DFT results

rhombohedral CdZnCaTeO₆ (#146)
functional: HSE06
ΔH_f: -1.64 eV per atom

tetragonal PtLi₄O₄ (#87)
functional: PBEsol
ΔH_f: -1.47 eV per atom

tetragonal AlIn₄CuSe₈ (#111)
functional: r²SCAN+rVV10
remark: doubtful: it includes the strain energy of another functional's geometry
ΔH_f: -0.69 eV per atom

ullmannite-type IrSbS
functional: r2SCAN
ΔH_f: -0.60 eV per atom

CsRbMg4Hg4As6 (Fmmm)
functional: HSE06
ΔH_f: -0.45 eV per atom

AsSe2 (C2/m)
functional: PET-MAD-S 1.6+D3(BJ) (machine-learned potential)
ΔH_f: -0.08 eV per atom

orthorhombic Ir₃Ru₂NiBa₃As₆ (#22)
functional: r2SCAN
ΔH_f: -0.78 eV per atom

orthorhombic Ni₄Pt₅MnPd₄ (#38)
functional: MACE-MPA-0 (machine-learned potential)
ΔH_f: -0.11 eV per atom

monoclinic W₄Lu₃YN₁₂ (#5)
functional: r2SCAN
ΔH_f: -1.21 eV per atom

tetragonal ordered Ta₂Ge₀.₅Si₀.₅ (#124)
functional: PET-OMat-S (machine-learned potential)
ΔH_f: -0.43 eV per atom

monoclinic In₃Pd₂Sr₂ (#12)
functional: HSE06
remark: doubtful: it includes the strain energy of another functional's geometry
ΔH_f: -0.71 eV per atom

tetragonal NiLaSiN (#129)
functional: HSE06
remark: doubtful: it includes the strain energy of another functional's geometry
ΔH_f: -1.12 eV per atom

orthorhombic ZnPb₃STeSe₂ (#38)
functional: PET-OMAD-S (machine-learned potential)
ΔH_f: -0.41 eV per atom

V9Se8 (P1)
functional: BEEF-vdW
remark: doubtful: it includes the strain energy of another functional's geometry
ΔH_f: -0.60 eV per atom

tetragonal RuMg₃ (#139)
functional: PET-OMat-S (machine-learned potential)
ΔH_f: 0.03 eV per atom

Ti2Zn5Si (Pbam)
functional: r2SCAN
ΔH_f: -0.34 eV per atom

TaV3Mn4Co8 (Pm-3m)
functional: MACE-MPA-0 (machine-learned potential)
ΔH_f: -0.10 eV per atom

hexagonal AlAu₂Hf (#194)
functional: MACE-MPA-0 (machine-learned potential)
ΔH_f: -0.52 eV per atom

tetragonal Ga₂MoTi₃ (#123)
functional: r²SCAN+SOC
ΔH_f: -0.44 eV per atom

trigonal Cu₂Ni₃Co (#164)
functional: PBEsol
ΔH_f: 0.04 eV per atom

monoclinic Sn₁₆Au₂PdAg (#3)
functional: PBEsol
ΔH_f: -0.15 eV per atom

orthorhombic MgBaSi (#62)
functional: LDA
ΔH_f: -0.42 eV per atom

tetragonal Rh₅Mg₄Ge (#123)
functional: PET-OMAD-S (machine-learned potential)
ΔH_f: -0.48 eV per atom

orthorhombic SrKBr₃ (#63)
functional: PBEsol
ΔH_f: -2.11 eV per atom